Crystal, Space group, Theory, Bulk modulus B0 [GPa]
NaEu4Ba, "P4/mmm, #123", r²SCAN, 12
BiZrLa, "P4/nmm, #129", r²SCAN, 71
Mg3Sb2O8, R-3m, GGA-PBEsol, 115
LuCaS2, "R-3m, #166", PET-OMat-S (machine-learned potential), 76
AlIn3N3Sb, "P3m1, #156", GGA-PBEsol, 96
Y3AuCu2, P4/mmm, GGA-PBEsol, 83
GaIn2Cd3As3S3, "Cm, #8", MACE-MPA-0 (machine-learned potential), 54
HgZn3S2Se2, "R3m, #160", Stillinger-Weber (force field), 73